Rh [Fm3̄m], adsorbed H* on the (111) facet, unreconstructed stepped (332) surface, 12.3 Å wide terraces, close-packed B steps with triangular microfacets, H adsorbed in hcp hollows at the terrace center every 8.0 Å parallel to the step, each bound to 3 terrace Rh; GGA-PBEsol (remark: not checked against measurements); energy relative to the most stable terrace site: 0.02 eV